free pair of neutral argon and lanthanum atoms, lowest-lying state found, rV(r)/(Z_1Z_2) in atomic units / scalar-relativistic r²SCAN (remark: not checked against measurements; r2SCAN's free La atom has a configuration that isn't the lowest in CCSD(T)) / screening function (1.6 Å apart): 0.00227 / screening function (1.8 Å apart): 0.00131 / screening function (2 Å apart): 0.000746 / screening function (2.2 Å apart): 0.000411 / screening function (2.4 Å apart): 0.000211 / screening function (2.6 Å apart): 0.000104
free pair of neutral rhodium and tantalum atoms, lowest-lying state found, rV(r)/(Z_1Z_2) in atomic units / scalar-relativistic r²SCAN (remark: not checked against measurements) / screening function (0.8 Å apart): 0.0107 / screening function (0.9 Å apart): 0.00704 / screening function (1 Å apart): 0.00463
free pair of neutral tin and iridium atoms, lowest-lying state found, rV(r)/(Z_1Z_2) in atomic units / scalar-relativistic r²SCAN (remark: not checked against measurements) / screening function (0.9 Å apart): 0.00776 / screening function (1 Å apart): 0.00545
free pair of neutral chromium and copper atoms, lowest-lying state found, rV(r)/(Z_1Z_2) in atomic units / scalar-relativistic r²SCAN (remark: not checked against measurements) / screening function (0.6 Å apart): 0.0357 / screening function (0.7 Å apart): 0.0233 / screening function (0.8 Å apart): 0.0158 / screening function (0.9 Å apart): 0.0109 / screening function (1 Å apart): 0.00744 / screening function (1.1 Å apart): 0.00508
free pair of neutral potassium and antimony atoms, lowest-lying state found, rV(r)/(Z_1Z_2) in atomic units / scalar-relativistic r²SCAN (remark: not checked against measurements) / screening function (0.6 Å apart): 0.0433 / screening function (0.7 Å apart): 0.0299 / screening function (0.8 Å apart): 0.0214 / screening function (0.9 Å apart): 0.0159 / screening function (1 Å apart): 0.0120 / screening function (1.1 Å apart): 0.00911
free pair of neutral sodium and chromium atoms, lowest-lying state found, rV(r)/(Z_1Z_2) in atomic units / scalar-relativistic r²SCAN (remark: not checked against measurements) / screening function (1 Å apart): 0.0150 / screening function (1.1 Å apart): 0.0108 / screening function (1.2 Å apart): 0.00778 / screening function (1.3 Å apart): 0.00553 / screening function (1.4 Å apart): 0.00397 / screening function (1.5 Å apart): 0.00289
free pair of neutral argon and cadmium atoms, lowest-lying state found, rV(r)/(Z_1Z_2) in atomic units / scalar-relativistic r²SCAN (remark: not checked against measurements) / screening function (0.25 Å apart): 0.182 / screening function (0.3 Å apart): 0.146 / screening function (0.35 Å apart): 0.116 / screening function (0.4 Å apart): 0.0931 / screening function (0.5 Å apart): 0.0626 / screening function (0.6 Å apart): 0.0442
free pair of neutral cobalt and iodine atoms, lowest-lying state found, rV(r)/(Z_1Z_2) in atomic units / scalar-relativistic r²SCAN (remark: not checked against measurements; r2SCAN's free Co atom has a configuration that isn't the lowest in CCSD(T)) / screening function (1 Å apart): 0.00762 / screening function (1.1 Å apart): 0.00522 / screening function (1.2 Å apart): 0.00367 / screening function (1.3 Å apart): 0.00252 / screening function (1.4 Å apart): 0.00169 / screening function (1.5 Å apart): 0.00110
free pair of neutral potassium and tellurium atoms, lowest-lying state found, rV(r)/(Z_1Z_2) in atomic units / scalar-relativistic r²SCAN (remark: not checked against measurements) / screening function (2 Å apart): 0.000521 / screening function (2.2 Å apart): 0.000124 / screening function (2.4 Å apart): -0.000130 / screening function (2.6 Å apart): -0.000288